At the HSE06@PBE level, lithium metagallate (space group I41/amd) shows a calculated band gap of 5.11 eV. Measurements on LiGaO2 (orthorhombic, Pna21) find a band gap of 5.6 eV.